With BLYP, we obtain for a (001)-oriented C49 titanium disilicide surface in Cmcm (5.4 Å thick film) (remark: doubtful: it includes the strain energy of another functional's geometry) a surface formation energy of 1.14 J m-2.
With LDA, we obtain for a (100)-oriented Ca2Au2Pb surface in P4/mbm (4.0 Å thick film) (remark: doubtful: it includes the strain energy of another functional's geometry) a surface formation energy of 1.00 J m-2.
Calculations on a V_O⁰ center (next to 2 Ge and 1 Si) in ordered Ge0.5Si0.5O2 in Cmmm (48-atom cell, chemical potentials of the pure elements) with SevenNet-0 (machine-learned potential) yield an E_form of 4.62 eV.
With PBEsol+D3(BJ), we obtain for a V_Te⁰ center (site 1 of 3) in a sheet of ordered Sb2Se0.5Te2.5 (supercell size: 20 atoms) (remark: doubtful) an electron affinity of 4.24 eV.
Calculations on ordered Ba0.5Sr1.5S3 in Imm2 with WC (remark: doubtful: it includes the strain energy of another functional's geometry) yield an energy of mixing ΔE_mix (reference states: Ba2S3 and Sr2S3, both in space group I41md) of 14.95 meV per atom.
With GFN1-xTB (tight binding), we obtain for Nb2WMoS8 in P3m1 a N(E) within ~0.4 eV of EF of 0.477 states/eV per atom.
With PBE, we obtain for LiInO2 in I41/amd (remark: doubtful: it includes the strain energy of another functional's geometry) a ΔEf of -1.70 eV per atom.
With AM05, we obtain for a V_Zn⁰ center in ZnS (zinc sulphide) in I-4m2 ((001) biaxial strain ε = -1.2%, 32-atom cell, S-rich limit) (remark: doubtful: it includes the strain energy of another functional's geometry) an E_form of 2.69 eV.
Calculations on a (100)-oriented TiPdSi2 surface in Pmn21 (3.9 Å thick film) with PBE yield a surface formation energy of 1.23 J m-2.
With rev-vdW-DF2, we obtain for a neutral Se vacancy (next to 6 Sb) in GeSb2Se4 in R3m (28-atom cell) an average nearest-neighbor outward relaxation at the defect site of -0.132 angstrom and a maximum host-atom displacement Δr_max of 0.178 angstrom.
Calculations on a (11-20)-oriented ordered CdS0.6Se0.4 surface in R3m (8.4 Å thick film) with PBE yield an electron affinity of 4.25 eV.
With PBE, we obtain for a Bi_Pt center in a sheet of PtSe2 (platinum diselenide) (8.33% Bi-doped) an electron work function of 4.95 eV.